The etch step CH2F2(g) → CH2F (on 1 As) + F (on 1 Ga) (CH2F2 breaking its C-F bond) on clean (110) facet of In₀.₅Ga₀.₅As (1.46 nm² surface cell) was studied in transition-state theory on HSE06-D3(BJ)//r2SCAN+rVV10 (remark: not checked against measurements; the alloy is an ordered stand-in), where its log10 of the rate of crossing the barrier in s⁻¹ (from the gas at 1 Torr, per free site, 25 °C) equals -10.0, its log10 of the rate of crossing the barrier in s⁻¹ (from the gas at 1 Torr, per free site, 250 °C) equals -5.1, its log10 of the rate of crossing the barrier in s⁻¹ (from the gas at 1 Torr, per free site, 600 °C) equals -2.2, its log10 of the rate constant of crossing the barrier in s⁻¹ (from the adsorbed state, 25 °C) equals -5.3, its log10 of the rate constant of crossing the barrier in s⁻¹ (from the adsorbed state, 250 °C) equals 1.8 and its log10 of the rate constant of crossing the barrier in s⁻¹ (from the adsorbed state, 600 °C) equals 5.7. Within HSE06 on r2SCAN geometries, a Ga atom (with a share of the trapped electrons; neighbours O at 1.92, 1.95 and 1.96 Å; H at 2.03 Å; nearest metal Ga at 2.38 Å; 1.36 Å from the defect) at an O vacancy holding one H (charge -1; as H on metal; the missing O was bonded to 3 Ga; nearest metals Ga at 1.4 Å, Ga at 1.9 Å, Ga at 2.0 Å, Ga at 3.2 Å and Ga at 3.5 Å) in amorphous In-Ga oxide (In:Ga = 1:5) (remark: such values missed their lab check; a learned potential made the glass; metals trap two of the electrons, and in HSE06 such forms are almost never as stable as charge +1) is found to have a quadrupole coupling C_Q of ⁷¹Ga of -26.3 MHz and a field-gradient asymmetry η of 0.25. A Cl atom (bonded to Mo, and to 2 Rh of the surface; one of 2 alike) of intact adsorbed MoOCl4 on uncovered (111) face of rhodium (surface coverage 1.01 nm⁻²) was studied in PBEsol ΔSCF on r2SCAN+rVV10 geometries (remark: not checked against measurements; at best metastable, as a reacted form is lower), where its core-level Cl 2p3/2 binding-energy shift (relative to Cl bonded to Mo in gaseous MoOCl4, after adding the adsorbate-free surface's work function) equals -1.53 eV. An O atom (bonded to 2 In and 1 Ga; to 2 In and 2 Ga without the defect; 2.80 Å from the defect) at an O vacancy (charge +2; the missing O was bonded to 3 Ga; nearest metals Ga at 2.2 Å, Ga at 2.5 Å, Ga at 2.6 Å, Ga at 2.8 Å and Ga at 3.1 Å) in amorphous indium gallium oxide with an atomic In:Ga ratio of 2:1 was studied in LAK on r2SCAN geometries (remark: such values missed their lab check; a learned potential made the glass; the structure isn't a minimum in HSE06), where its quadrupole coupling C_Q of ¹⁷O equals 3.57 MHz. Within RPBE ΔSCF on r2SCAN+rVV10 geometries, a surface Co atom (bonded to 9 Co, and to F of the adsorbate; level with the adsorbate-free surface's top heavy atom; one of 6 alike) beside reacted SF4 (split into F2S (on Co) and 2 × F (on Co)) on uncovered (0001) face of cobalt (surface coverage 1.19 nm⁻²) (remark: its lab check passed, but had no case like this; other products may be lower; about the mean of a spin-split line) is found to have a core-level Co 2p3/2 binding-energy shift (relative to the substrate's own line) of -0.15 eV. Within TASK on r2SCAN geometries, cubic SrTiO₃ (Pm-3m) doped with F on 4.17% of the O sites (2.1×10²¹ cm⁻³) (periodic charge-neutral doping, pristine r2SCAN lattice constants, SOC not included) (remark: not checked against measurements; forms that distort the whole host were lower) is found to have a dopant scattering potential for electrons (rms matrix element times cell volume, between states 0.80 Å⁻¹ apart and 0.09 eV from the band edge) of 9 eV Å³. Within TASK on r2SCAN+rVV10 geometries, a shorted FeCAP made of (111)-oriented Pca21 HfO₂ and Ru(0001) electrodes (6 cation planes thick, hcp Ru strained to fit the film, abrupt single-domain model, polarization counted from cubic fluorite, with 1/2 F added for each outermost cation at its top interface, at the bottom electrode) (remark: the same calculation in r2SCAN+rVV10 missed its lab check; includes any change in the interface's bonding) is found to have a change in the electron barrier on polarization switching (pointing away from the electrode minus toward it) of -0.19 eV. Within rev-vdW-DF2//r2SCAN+rVV10, iPrOH adsorbed on fluorinated wurtzite ZnO(10-10), with 11.9 F per nm² (molecularly adsorbed at 0.75 per nm²) (remark: not checked against measurements; the surface is metastable, as it has a lower form; a bond of the surface opens) is found to have an adsorption energy (negative if bound) of -1.12 eV.